Calculated properties

Q: What does RPBE//rev-vdW-DF2 give for the reaction Al(Cp)* → Al* + (Cp)* on Al/Cu-terminated θ-CuAl2(101) (remark: this method puts whole depositions too far uphill)?
A: The reaction energy for separately adsorbed reactants and products is 0.52 eV.

Task: estimate the ωB97M-V//r2SCAN+rVV10 result for NF3 on a Si0.5Ge0.5(100) slab with Si-bound OH and Ge-bound H on each dimer, on alternating sides of the row (adsorbed as the whole molecule, 0.82 per square nanometre) (remark: not checked against measurements; one random arrangement of the alloy; at best metastable, as a reacted form is lower in r2SCAN+rVV10).
Answer: E_slab+ads − E_slab − E_ads,free -0.22 eV

Task: estimate the r2SCAN meta-GGA result for Ge on Al's site next to Hf on Al's site in alpha-Al2O3 [R-3c] (charge 0) (remark: such values missed their lab check).
Answer: initial-state O 1s core-level binding-energy shift relative to the perfect crystal, averaged over 3 atoms 1.9 Å from the defect center -0.61 eV, initial-state O 1s core-level binding-energy shift relative to the perfect crystal, averaged over 3 atoms 2.6 Å from the defect center 0.63 eV and initial-state O 1s core-level binding-energy shift relative to the perfect crystal, averaged over 3 atoms 3.0 Å from the defect center -0.11 eV

Q: What does HSE06 hybrid DFT give for a Ti_{i} center in ordered In0.25Al0.75P [#215] (ordered alloy) (remark: a lower state may be missing; a further charge may be stable; this method missed its lab check)?
A: The lowest stable net charge is 0.00 e.

Task: estimate the HSE06 hybrid DFT result for a Zr_{Y}-Zr_{Y} pair in bixbyite yttrium oxide (charge -1, spin 1/2, on the Y site with 6 O at a mean 2.28 Å and the Y site with 6 O at a mean 2.28 Å, about C1 symmetry, nucleus: Zr with 6 O at 2.16 to 2.26 Å, part of the defect and with the most spin) (remark: hardly checked against measurements for such a metal; the orbital term is left out, and may be large; the isotropic part lacks core polarization).
Answer: ⁹¹Zr anisotropic hyperfine coupling constant b (A∥ = a + 2b) -10.6 MHz

Task: estimate the r2SCAN meta-GGA result for an O atom (bonded to 3 In; 2.82 Å from the defect) at interstitial H (charge -1; as H on metal; nearest metals In at 1.8 Å, In at 2.1 Å, In at 2.8 Å, In at 2.9 Å and In at 3.5 Å) in amorphous In-Ga oxide (In:Ga = 3:1) (remark: such values missed their lab check; a learned potential made the glass; usually not the lowest form at this charge).
Answer: electric quadrupole coupling constant C_Q of the O-17 nucleus 3.14 MHz and electric-field-gradient (EFG) asymmetry η 0.84

Q: What does r2SCAN molecular dynamics give for one impact of a neutral 25 eV Ar atom on chlorinated monoclinic HfO2(-111) with 2.3 terminal and 6.9 bridging Cl per nm² (incident along the normal, aimed at a point 0.1 Å from the highest Hf atom, on a line that passes 0.10 Å from Hf at the top and 1.27 Å from O 1.5 Å below the top, slab at 0 K, depths below the host's highest atom, negative above it) (remark: the total energy wasn't well conserved; one trajectory, not a mean)?
A: The ΔE_pot at 516.4 fs is 5.16 eV.

Q: What does HISS give for (V_N + H) near the interface of polar-oriented GaN with overlying Si3N4 (distance from interface 1 3.9 Å, within GaN, (0001) Ga-face in contact with Si3N4) (remark: one site in one model; the passivant doesn't stay bonded at the defect; not checked against measurements)?
A: The hydrogen binding energy (positive when bound, relative to the free atom) for a charge-conserving reaction at q = +2 is 3.45 eV, the energy released on binding a free H atom when EF lies at the top of the GaN valence band is 2.54 eV and the energy released on binding a free H atom with the Fermi level in the middle of the GaN band gap is 2.26 eV.

Task: estimate the HSE06 on r2SCAN geometries result for an O atom (bonded to 3 Ga; to 1 In and 2 Ga without the defect; 2.36 Å from the defect) at an O vacancy (charge +2; the missing O was bonded to 1 In and 2 Ga; nearest metals Ga at 2.1 Å, Ga at 2.4 Å, Ga at 2.8 Å, In at 3.2 Å and Ga at 3.4 Å) in amorphous indium gallium oxide with an atomic In:Ga ratio of 1:2 (remark: such values missed their lab check; a learned potential made the glass; includes a lasting rearrangement of the glass).
Answer: electric quadrupole coupling constant C_Q of the O-17 nucleus 6.68 MHz

Task: estimate the r2SCAN+rVV10 result for free-standing TiO2 in the rutile structure (P42/mnm, (110) slab, thickness = 6 cation layers) (2×1 cell, bare, 1 Ta on Ti sites and 1 N on O sites per 38 Å² cell, dopants in the outermost cation layer) (remark: not checked against measurements).
Answer: mean change on doping in the bond vectors of cation layer 1, counted from the face near the dopants 0.06 Å, mean change on doping in the bond vectors of cation layer 2, counted from the face near the dopants 0.08 Å, mean change on doping in the bond vectors of cation layer 3, counted from the face near the dopants 0.04 Å, mean change on doping in the bond vectors of cation layer 4, counted from the face near the dopants 0.02 Å, mean change on doping in the bond vectors of cation layer 5, counted from the face near the dopants 0.01 Å and mean change on doping in the bond vectors of cation layer 6, counted from the face near the dopants 0.00 Å

Task: estimate the r2SCAN meta-GGA result for an O atom (neighbours In at 2.11 Å (which has 5 O), In at 2.25 Å (6 O), In at 2.30 Å (5 O), In at 2.34 Å (6 O); 2.25 Å from the defect) at an O vacancy (charge +2; the missing O was bonded to 4 In; nearest metals In at 2.3 Å, In at 2.7 Å, In at 2.7 Å, In at 2.8 Å and In at 3.4 Å) in amorphous indium zinc oxide with an atomic In:Zn ratio of 5:1 (remark: not checked against measurements; a learned potential made the glass; without the cell's charged background, about 0.2 eV higher per unit of positive charge; with the core hole its sign may differ).
Answer: initial-state contribution to the O 1s binding energy shift from the average over O atoms in the defect-free film 1.08 eV and change in the atom's initial-state O 1s binding energy on introducing the defect 0.67 eV

Q: What does HSE06 on r2SCAN geometries give for an H atom (of a hydroxyl; nearest O at 0.988 and 1.68 Å; its O has Zn at 1.94 Å (which has 5 O), In at 2.19 Å (4 O), Ga at 2.32 Å (5 O)) at interstitial H (charge -1; as a hydroxyl; nearest metals Zn at 2.4 Å, Zn at 2.4 Å, Ga at 2.6 Å, In at 2.7 Å and Ga at 3.0 Å) in amorphous In-Ga-Zn oxide (In:Ga:Zn = 1:3:6) (remark: such values missed their lab check, which had only other elements; a learned potential made the glass; metals trap two of the electrons, and in HSE06 such forms are almost never as stable as charge +1; includes a lasting rearrangement of the glass)?
A: The ²H quadrupole coupling C_Q (eQV_zz/h) is 0.216 MHz and the electric-field-gradient (EFG) asymmetry η is 0.04.

Task: estimate the HSE06 hybrid DFT result for a Br_{O} center in rhombohedral barium titanate [#160] (remark: this method missed its lab check on levels).
Answer: ZPL position for hole capture by a center of charge 0 3.96 eV, Franck-Condon shift dFC for capture of a hole by a center of charge 0 1.11 eV, mean phonon energy Eph for capture of a hole by the 0 charge state 73 meV, lower bound on the Huang–Rhys factor S for hole capture in charge state 0 15.2, classical barrier for nonradiative hole capture in charge state 0 1.85 eV and emission peak energy for radiative hole capture in charge state 0 2.86 eV

Q: What does rev-vdW-DF2 give for the band of the bend of CH bonded to two C and W (the lower in wavenumber of 2 such; 2 modes per cell) at the reacting site after the step RuCp2 → Ru(C5H5)* + C5H5* on clean W(110) (in-plane cell area of 1.1 nm²) (remark: such values missed their lab check in r2SCAN+rVV10; the product may have lower forms)?
A: The intensity-weighted harmonic frequency ΣI_iω_i/ΣI_i is 690 cm-1.

Q: What does r2SCAN+rVV10 give for the band of the Si-O stretch of OH bonded to Si (mixed with the bend of OH bonded to Si; motion of the slab's own bonds; the higher in wavenumber of 2 such; 5 modes per cell) at the reacting site before the step B-O-H* + HfCl4 → B-O-HfCl3* + HCl (earlier: BCl3 binds at O-H and loses Cl as HCl, then H2O replaces the grafted group's Cl with OH, releasing HCl (twice)) on (101)-oriented alpha-cristobalite SiO2 with 4.9 Q3 Si-OH surface sites per nm² (in-plane cell area of 1.6 nm²) (remark: not checked against measurements)?
A: The infrared intensity per cell for polarization perpendicular to the surface is 230 km/mol.

Q: What does HSE06 hybrid DFT give for Si on Hf's site next to interstitial H in HfZrO4 [Pc] (polar orthorhombic phase, Hf and Zr in alternate (001) planes, charge 0, spin 1/2, about C1 symmetry, nucleus: Zr with 7 O at 2.09 to 2.31 Å, 3.3 Å from the atom with the most spin) (remark: this charge is never the stable one; the isotropic part is numerically unsure by about 3 MHz; the isotropic part lacks core polarization)?
A: The zirconium-91 principal hyperfine coupling (smallest in magnitude) is -4.22 MHz, the zirconium-91 principal hyperfine coupling (intermediate in magnitude) is -4.41 MHz and the zirconium-91 principal hyperfine coupling (largest in magnitude) is -6.66 MHz.

Task: estimate the ωB97M-V/SMD//B3LYP-D4 result for transition state 1 in the aqueous-phase Al–As scission of the AlAs model cluster AlCl2(H2O)-AsH2 by HBr (3 further explicit waters, etchant at 1 mol/L, its parts already together, direct path with no adduct; at this point: H transfer).
Answer: Wiberg bond order between the central Al and the leaving As 0.75, IAO partial charge of the central Al 1.04 e and IAO charge on the leaving As -0.01 e

Task: estimate the optB86b-vdW on r2SCAN geometries result for Ge migration by the vacancy mechanism in Ti3SiC2 [P63/mmc] (on Si's site, paired with a vacancy of Si) (remark: not checked against measurements).
Answer: solute–vacancy binding enthalpy at 0 K (positive when the pair is bound) 0.01 eV

Task: estimate the ωB97X-D3(BJ) result for the vapor-phase conversion of MoI4 into MoH(CH3O)I4 via CH3OH oxidative addition.
Answer: Hirshfeld stockholder charge of the first reactant's molybdenum atom 0.34 e, reacting O-H bond distance in reactant 2 0.96 Å, MBO(O–H) for the reacting bond in the second reactant 0.98 and Hirshfeld charge at the O center of the second reactant -0.26 e

Task: estimate the r2SCAN+rVV10 result for one Sc atom on substrate-free monolayer 1H-WSe2 with a W-centred vacancy complex that includes all six Se neighbours, three from each face (where the atom settles on the sheet) (remark: this method missed its lab check).
Answer: atom-to-midplane distance of the sheet 1.19 Å

Q: What does r2SCAN meta-GGA give for As on In's site at the In core of the 90° Shockley partial in InP [F-43m] (Burgers vector 1/6⟨112⟩, line along ⟨110⟩, glide plane (111), core structure: glide set, with the double-period reconstruction, one defect per 16.7 Å of line) (remark: this method missed its lab check in Si)?
A: The defect–dislocation binding energy for q = 0, positive for attraction is 1.22 eV.

Q: What does collision-limit rate theory on r2SCAN-D4//ωB97X-D3(BJ) give for the gas-phase abstraction reaction of TiCl4 with GeH3 to give TiCl3 and GeH3Cl (remark: not checked against measurements; no saddle was found, and the real rate may be far lower)?
A: The upper bound on log10(k∞/cm³ molecule⁻¹ s⁻¹) at 100 °C is -9.6, the upper bound on log10(k∞/cm³ molecule⁻¹ s⁻¹) at 200 °C is -9.5, the upper bound on log10(k∞/cm³ molecule⁻¹ s⁻¹) at 300 °C is -9.5 and the upper bound on log10(k∞/cm³ molecule⁻¹ s⁻¹) at 400 °C is -9.5.

Q: What does HSE06 on r2SCAN geometries give for a Ga atom (bonded to 4 O; 2.25 Å from the defect) at interstitial H (charge +1; as a hydroxyl; nearest metals Ga at 2.3 Å, Ga at 2.5 Å, Ga at 2.5 Å, Ga at 2.7 Å and Ga at 3.2 Å) in amorphous indium gallium oxide with an atomic In:Ga ratio of 1:5 (remark: such values missed their lab check; a learned potential made the glass)?
A: The ⁷¹Ga quadrupolar coupling constant C_Q is -23.9 MHz.

Q: What does r2SCAN meta-GGA give for Bi migration by the vacancy mechanism in Nb2N [P-31m] (on Nb's site, paired with a vacancy of Nb, rich limits set by the pure elements or spontaneous vacancies, ignoring other compounds) (remark: this method missed its lab check; diffusion in real samples may be far faster)?
A: The diffusion activation energy at the equilibrium vacancy concentration under Nb-rich conditions is 5.46 eV and the diffusion activation energy at the equilibrium vacancy concentration under N-rich conditions is 3.88 eV.

Q: What does r2SCAN ΔSCF on r2SCAN+rVV10 geometries give for a surface Cu atom (bonded to 9 Cu, and to Co of the adsorbate; level with the adsorbate-free surface's top heavy atom; one of 2 alike) beside the adsorbed product of the step CoCp(CO)2 → Co(C5H5)(CO)* + CO* on bare Cu(111) (coverage 1.14 per nm²) (remark: its lab check passed, but had no case like this; not fully relaxed in its magnetic state; the product may have lower forms)?
A: The EB(Cu 2p3/2) (EF = 0, calibrated to one experimental line) is 932.56 eV, the Cu 2p3/2 binding energy shift relative to the substrate peak is -0.25 eV, the initial-state contribution to the Cu 2p3/2 core-level shift relative to the substrate peak is -0.26 eV and the core-hole screening contribution to the Cu 2p3/2 BE shift relative to the substrate signal is 0.01 eV.

Q: What does r2SCAN + harmonic transition-state theory give for sulfur hopping between interstitial positions in tungsten mononitride (WN) [#221] (lowest-energy state has S occupying a N site with that N displaced, partial pressures of H2S and H2 both 1 bar, assuming dilute solution and no compound) (remark: not checked against measurements; the lowest interstitial has a host atom off its site, which may take a high barrier to reach; in the undisturbed crystal it would dissolve less, bind to vacancies more strongly and perhaps move faster; one saddle of the network is mostly a move of host atoms, with an assumed prefactor; a lower path may have been missed)?
A: The log10 P (permeability in atoms/m/s, T = 100 °C) is -86.0, the log10 P (permeability in atoms/m/s, T = 400 °C) is -38.9 and the log10 P (permeability in atoms/m/s, T = 800 °C) is -17.0.

Task: estimate the G0W0 from r2SCAN + r2SCAN relaxation energies result for a P_{i} center in boron carbide (B4C) [#8] (remark: a lower state may be missing; the host's gap may be too narrow; not converged with the cell's size; not checked against measurements).
Answer: donor level (+/0) above Ev 1.28 eV

Q: What does PBE0-D3(BJ)//ωB97X-D3(BJ) give for the gas-phase dissociative electron attachment e⁻ + Sb(SMe)3 → Sb(SMe)2 + SMe⁻ (remark: not checked against measurements)?
A: The thermodynamic energy threshold E_thr at 0 K is 0.74 eV.

Q: What does rev-vdW-DF2 on r2SCAN+rVV10 geometries give for the reaction Si-O + HBr → Si-Br + H-O of one molecule with one Si-O bond in glassy Hf2Si2O5N2 (single typical site: bond length 1.67 Å, Si under attack with 2 O and 2 N neighbors, departing O with 2 Si neighbors and a bond angle of 129°) (remark: barely checked against measurements; a learned potential made the glass; other bonds change too; probably about 0.2 eV too low, to judge by coupled cluster on molecules; the search is unsure in glasses with a metal; the highest of 2 saddles; includes the molecule's move from another atom, where it may react more easily)?
A: The ETS − E(lowest state of the molecule beside the bond) is 0.16 eV.

Q: What does DD-r2SCAN give for a S_{O}-V_{O} pair in β-gallium oxide [#12] (3-fold Ga-coordinated O site (mean distance 1.91 Å) and 4-fold Ga-coordinated O site (mean distance 2.01 Å), total magnetic moment 1 μB for q = +3 and 0 μB for q = +2) (remark: one charge is never the lowest (negative U); the same atoms are lower as another defect; the pair isn't bound at some charges; such values missed their lab check)?
A: The E_rel (q = +3, from the q = +2 geometry) is 1.09 eV, the HR factor, q = +3, starting at the q = +2 geometry is 29, the 1D effective phonon energy ħΩ, charge +3, +3/+2 CCD is 31 meV, the E_rel (q = +2, from the q = +3 geometry) is 1.50 eV, the HR factor, q = +2, starting at the q = +3 geometry is 35 and the 1D effective phonon energy ħΩ, charge +2, +3/+2 CCD is 38 meV.

Q: What does RPBE at r2SCAN's lattice give for a Hf_{La}-Si_{La} pair in hexagonal lanthanum oxide (charge +2, at a 4-fold site of O, C1 but nearly Cs symmetry, local vibrational mode: the highest of 4 found about its light atoms, mainly a stretch of O-Si) (remark: its lab check passed, but had no case like this)?
A: The harmonic vibrational frequency is 854 cm-1.

Q: What does RPBE//r2SCAN+rVV10 give for the reaction HCl(g) → Cl(surface) + 1/2 H2(g) on bare Ta(110) following chlorine adsorption, 6.5 × 10¹⁴ cm⁻² Cl added (surface area of 0.92 nm² per cell) (remark: r2SCAN+rVV10 missed its lab check)?
A: The coverage-averaged reaction energy, 0 → this coverage is -1.89 eV.